DFT results

compound & symmetry & method & result \\
\hline
AsPd₅Si & P4/mmm & PBEsol+SOC & density of states within about 0.2 eV of the Fermi level 0.439 states/eV per atom \\
CdPt2In & Pmm2 & DFT (PBEsol) & density of states within about 0.2 eV of the Fermi level 0.274 states/eV per atom; mean Fermi velocity 10.77 10⁵ m/s \\